## P21/c Hf0.5Zr0.5O2 co-doped with 6.25% Ga on the cation sublattice and 3.12% F on the anion sublattice, cell and ions relaxed to zero stress, single Hf15Zr15Ga2O62F2 SQS cell
PBEsol results
remark: not checked against measurements
shortest edge of the pseudocubic cell: 5.111 Å
middle edge of the pseudocubic cell: 5.166 Å
longest edge of the pseudocubic cell: 5.301 Å

## niobium-doped monoclinic ZrO2, S.G. P21/c, cation-site fractions 12.5% Nb and 3.12% compensating vacancies, cell and ions relaxed to zero stress, single Zr27Nb4O64 SQS cell
r²SCAN results
remark: not checked against measurements
shortest edge of the pseudocubic cell: 5.131 Å
middle edge of the pseudocubic cell: 5.214 Å
longest edge of the pseudocubic cell: 5.302 Å

## polar orthorhombic (Pca21) ZrO2 with Mg on 3.12% of the cation sites and compensating vacancies on 1.56% of the O sites, clamped to the polar phase's (001) plane at 0% biaxial strain, in its own lowest orientation, one quasi-random Zr31MgO63 cell
LDA results
remark: not checked against measurements
shortest edge of the pseudocubic cell: 5.014 Å
middle edge of the pseudocubic cell: 5.042 Å
longest edge of the pseudocubic cell: 5.203 Å

## antipolar orthorhombic (Pbca) HfO2 with Si on 6.25% of the cation sites, clamped to the polar phase's (111) plane at +3% biaxial strain, in its own lowest orientation, one quasi-random Hf30Si2O64 cell
PBEsol results
remark: not checked against measurements
shortest edge of the pseudocubic cell: 5.060 Å
middle edge of the pseudocubic cell: 5.091 Å
longest edge of the pseudocubic cell: 5.254 Å

## Ge-substituted ZrO2 (monoclinic, P21/c) with a Ge cation fraction of 6.25%, epitaxially strained to the (111) plane of the polar phase at +2% biaxial strain, in its own lowest-energy orientation, single Zr30Ge2O64 SQS
LDA results
remark: not checked against measurements
shortest edge of the pseudocubic cell: 4.917 Å
middle edge of the pseudocubic cell: 5.091 Å
longest edge of the pseudocubic cell: 5.266 Å

## P21/c phase of Hf0.5Zr0.5O2, cell and ions relaxed to zero stress, single Hf16Zr16O64 SQS cell
r2SCAN+rVV10 results
shortest edge of the pseudocubic cell: 5.109 Å
middle edge of the pseudocubic cell: 5.208 Å
longest edge of the pseudocubic cell: 5.275 Å

## Ti-doped tetragonal Hf0.5Zr0.5O2 (P42/nmc) with 6.25% of the cation sites substituted, epitaxially strained to the (111) plane of the polar phase at +2% biaxial strain, in its own lowest-energy orientation, single Hf15Zr15Ti2O64 SQS
r²SCAN results
remark: not checked against measurements; the tetragonal cell is distorted, and is tetragonal only on average
shortest edge of the pseudocubic cell: 5.060 Å
middle edge of the pseudocubic cell: 5.114 Å
longest edge of the pseudocubic cell: 5.265 Å

## Ca-substituted m-phase Hf0.25Zr0.75O2 (P21/c) with a Ca cation fraction of 3.12% and a compensating O-vacancy fraction of 1.56%, cell and ions relaxed to zero stress, single Zr24Hf7CaO63 SQS cell
r2SCAN+rVV10 results
remark: not checked against measurements
shortest edge of the pseudocubic cell: 5.135 Å
middle edge of the pseudocubic cell: 5.219 Å
longest edge of the pseudocubic cell: 5.303 Å

## Mg-substituted m-phase HfO2 (P21/c) with a Mg cation fraction of 3.12% and a compensating O-vacancy fraction of 1.56%, epitaxially strained to the (001) plane of the polar phase at +1% biaxial strain, in its own lowest-energy orientation, single Hf31MgO63 SQS
r2SCAN+rVV10 results
remark: not checked against measurements
shortest edge of the pseudocubic cell: 5.065 Å
middle edge of the pseudocubic cell: 5.212 Å
longest edge of the pseudocubic cell: 5.275 Å

## Sc-substituted m-phase Hf0.5Zr0.5O2 (P21/c) with a Sc cation fraction of 6.25% and a compensating O-vacancy fraction of 1.56%, epitaxially strained to the (111) plane of the polar phase at -1% biaxial strain, in its own lowest-energy orientation, single Hf15Zr15Sc2O63 SQS
r2SCAN+rVV10 results
remark: not checked against measurements; the monoclinic phase is strongly distorted
shortest edge of the pseudocubic cell: 5.059 Å
middle edge of the pseudocubic cell: 5.161 Å
longest edge of the pseudocubic cell: 5.350 Å

## tetragonal (P42/nmc) ZrO2 with La on 12.5% of the cation sites and compensating vacancies on 3.12% of the O sites, clamped to the polar phase's (001) plane at -2% biaxial strain, in its own lowest orientation, one quasi-random Zr28La4O62 cell
PBEsol results
remark: not checked against measurements; the tetragonal cell is distorted, and is tetragonal only on average
shortest edge of the pseudocubic cell: 5.025 Å
middle edge of the pseudocubic cell: 5.152 Å
longest edge of the pseudocubic cell: 5.237 Å

## antipolar o-Hf0.5Zr0.5O2 (Pbca) with Ge substituted at 3.12% of the cation sites, cell and ions relaxed to zero stress, single Zr16Hf15GeO64 SQS cell
LDA results
remark: not checked against measurements
shortest edge of the pseudocubic cell: 4.963 Å
middle edge of the pseudocubic cell: 5.009 Å
longest edge of the pseudocubic cell: 5.181 Å

## tetragonal (P42/nmc) Hf0.5Zr0.5O2 with Ca on 3.12% of the cation sites and compensating vacancies on 1.56% of the O sites, clamped to the polar phase's (001) plane at -3% biaxial strain, in its own lowest orientation, one quasi-random Zr16Hf15CaO63 cell
r2SCAN+rVV10 results
remark: not checked against measurements
shortest edge of the pseudocubic cell: 4.894 Å
middle edge of the pseudocubic cell: 5.095 Å
longest edge of the pseudocubic cell: 5.227 Å

## antipolar orthorhombic (Pbca) ZrO2 with Te on 12.5% of the cation sites, stress-free, one quasi-random Zr28Te4O64 cell
r²SCAN results
remark: not checked against measurements
shortest edge of the pseudocubic cell: 5.094 Å
middle edge of the pseudocubic cell: 5.130 Å
longest edge of the pseudocubic cell: 5.309 Å

## HfO2:Ce (antipolar Pbca, 12.5% of cation sites, adjacent cation planes ⊥ polar-phase b filled sequentially), variable-cell relaxation to zero stress, Hf28Ce4O64 supercell
LDA results
shortest edge of the pseudocubic cell: 5.016 Å
middle edge of the pseudocubic cell: 5.056 Å
longest edge of the pseudocubic cell: 5.207 Å

## Sn-doped antipolar o-HfO2 (Pbca) with Sn on 6.25% of cation sites and 3.12% of O sites vacant without charge compensation, cell and ions relaxed to zero stress, single Hf30Sn2O62 SQS cell
r2SCAN+rVV10 results
remark: not checked against measurements
shortest edge of the pseudocubic cell: 4.972 Å
middle edge of the pseudocubic cell: 5.071 Å
longest edge of the pseudocubic cell: 5.224 Å